## barium cobalt gold phosphide (BaCoAuP) (P4/nmm)
PBEsol+DMFT results
calculated energy gap: 0.00 eV